Compound, System, Method, Remark, Bond length Si-N [Å], Shortest bond length Si-C [Å], Longest bond length Si-C [Å], Height above the adsorbate-free surface's top heavy atom [Å]
α-quartz SiO₂(10-10) with 7.6 vicinal OH/nm², "Si atom (in C5H16NSi, which has no bond to the surface; bonded to N and 3 C) of reacted SiMe3(NMe2) (turned into C5H16NSi (with H from the slab, with no bond to the surface)), adsorption density 0.76 nm⁻²", r2SCAN+rVV10, other products may be lower, 1.83, 1.85, 1.86, 2.9